First-principles data

clean Mo(110) surface, reaction C2F3O* → CF3* + CO* at a full inhibitor layer of CF3COOH (bound by CF3COOH → C2OF3* + O* + ½ H2; 3.9 per nm²), 1.54 nm² supercell | transition-state theory on r²SCAN+rVV10 (remark: this method missed its lab check on layers' densities and losses; the products may lie far above their lowest places) | log10(k_−1/s⁻¹) for the reverse step at 250 °C: 8.4